First-principles data

Q: What does MACE-MPA-0 (machine-learned potential) give for Co8Au in I4/mmm?
A: The isotropic shear modulus μ (Hill approximation) is 89.89 GPa, the Young's modulus (Voigt–Reuss–Hill average) is 230.8 GPa, the elastic stiffness coefficient c11 is 311.4 GPa, the elastic stiffness coefficient c12 is 86.78 GPa, the elastic stiffness coefficient c13 is 137.8 GPa and the elastic stiffness coefficient c33 is 251.6 GPa.

Task: estimate the SevenNet-l3i5+D3(BJ) (machine-learned potential) result for ZrO2I2 in P-1.
Answer: isotropic shear modulus μ (Hill approximation) 8.57 GPa, Young's modulus (Voigt–Reuss–Hill average) 22.61 GPa, ω_max(Γ) of the simulation cell 985.7 cm-1 and isotropic Poisson ratio (VRH) 0.319

Task: estimate the GAM result for chalcopyrite BeSiAs2 in I-42d.
Answer: isotropic shear modulus μ (Hill approximation) 59.45 GPa, Young's modulus (Voigt–Reuss–Hill average) 139.6 GPa, elastic stiffness coefficient c11 131.9 GPa, elastic stiffness coefficient c12 40.02 GPa, elastic stiffness coefficient c13 40.90 GPa and elastic stiffness coefficient c33 134.8 GPa

Task: estimate the PET-OMAD-S (machine-learned potential) result for BaPtGaPbGe in Aem2.
Answer: isotropic shear modulus μ (Hill approximation) 28.39 GPa, Young's modulus (Voigt–Reuss–Hill average) 74.48 GPa, ω_max(Γ) of the simulation cell 210.6 cm-1, isotropic Poisson ratio (VRH) 0.312, longitudinal sound speed in the polycrystalline material 3.302 km s⁻¹ and transverse acoustic velocity v_T in polycrystalline form 1.726 km s⁻¹

Q: What does MACE-MPA-0+D3(BJ) (machine-learned potential) give for Cs8K2Cu2O4TeS in I4/mmm?
A: The isotropic shear modulus μ (Hill approximation) is 10.05 GPa, the Young's modulus (Voigt–Reuss–Hill average) is 26.28 GPa, the ω_max(Γ) of the simulation cell is 635.1 cm-1, the Cs4KCuO2Te–Cs4KCuO2S mixing energy (P4/mmm endmembers as reference) is 2.492 meV per atom, the isotropic Poisson ratio (VRH) is 0.307 and the longitudinal sound speed in the polycrystalline material is 3.003 km s⁻¹.

Q: What does PET-OMat-S (machine-learned potential) give for ordered Al0.875In0.125P in P-3m1?
A: The isotropic shear modulus μ (Hill approximation) is 29.99 GPa, the Young's modulus (Voigt–Reuss–Hill average) is 81.21 GPa, the ω_max(Γ) of the simulation cell is 394.3 cm-1, the AlP–InP mixing energy (P63/mmc endmembers as reference) is 28.47 meV per atom, the isotropic Poisson ratio (VRH) is 0.354 and the longitudinal sound speed in the polycrystalline material is 6.258 km s⁻¹.

Q: What does MACE-MPA-0+D3(BJ) (machine-learned potential) give for Si4SOSe6 in Cm?
A: The isotropic shear modulus μ (Hill approximation) is 9.06 GPa, the Young's modulus (Voigt–Reuss–Hill average) is 23.18 GPa, the ω_max(Γ) of the simulation cell is 740.0 cm-1 and the isotropic Poisson ratio (VRH) is 0.279.

Q: What does PET-OMat-S (machine-learned potential) give for LaLuNi2Sn in Cmmm?
A: The isotropic shear modulus μ (Hill approximation) is 31.00 GPa, the Young's modulus (Voigt–Reuss–Hill average) is 82.22 GPa, the ω_max(Γ) of the simulation cell is 198.6 cm-1, the La2Ni2Sn–Lu2Ni2Sn mixing energy (P4/mbm endmembers as reference) is 27.78 meV per atom, the isotropic Poisson ratio (VRH) is 0.326 and the longitudinal sound speed in the polycrystalline material is 3.679 km s⁻¹.

Q: What does PET-OMat-S+D3(BJ) (machine-learned potential) give for Al3Ga3N5P in P1?
A: The isotropic shear modulus μ (Hill approximation) is 91.99 GPa, the Young's modulus (Voigt–Reuss–Hill average) is 230.7 GPa, the ω_max(Γ) of the simulation cell is 706.3 cm-1, the Al6N5P–Ga6N5P mixing energy (R3 endmembers as reference) is -5.818 meV per atom, the isotropic Poisson ratio (VRH) is 0.254 and the empirically predicted hardness H_V is 13.89 GPa.

Q: What does PET-OMat-S (machine-learned potential) give for YAgHfS4 in Imma?
A: The isotropic shear modulus μ (Hill approximation) is 22.97 GPa, the Young's modulus (Voigt–Reuss–Hill average) is 61.46 GPa and the isotropic Poisson ratio (VRH) is 0.338.

Q: What does MACE-MPA-0 (machine-learned potential) give for Pd3Au7 in C2/m?
A: The isotropic shear modulus μ (Hill approximation) is 34.95 GPa, the Young's modulus (Voigt–Reuss–Hill average) is 96.92 GPa and the isotropic Poisson ratio (VRH) is 0.387.

Task: estimate the PBEsol result for NaPdO6I in P312.
Answer: isotropic shear modulus μ (Hill approximation) 31.37 GPa, Young's modulus (Voigt–Reuss–Hill average) 80.01 GPa, elastic stiffness coefficient c11 195.8 GPa and elastic stiffness coefficient c12 88.58 GPa